DFT results

Q: What does DFT (PBE) give for GeSiCSn (P3m1)?
A: The a-axis length is 3.107 angstrom, the c lattice constant is 16.78 angstrom, the ρ_calc is 5.480 g/cm^3 and the average nearest-neighbor distance is 2.281 angstrom.